DFT (PBEsol) run on diffusion of the pair of substitutional In and a vacancy on Ni sites along the Σ5 (310)[001] symmetric tilt grain boundary in CsCl-type NiAl (remark: not checked against measurements) finished: energy of the defect at the boundary minus that of the same defect in bulk NiAl = -2.61 eV